First-principles data

| Compound | Case | Method | Remark | Gd-C bond length (4 nearest C atoms) [Å] | Radial force constant k_r between Gd and each of its 4 nearest C neighbours [eV/Å²] |
|---|---|---|---|---|---|
| 3C-silicon carbide | Gd_Si center, charge -1 | DFT (PBEsol) | from a small supercell, whose images affect the defect strongly | 2.21 | 13.0 |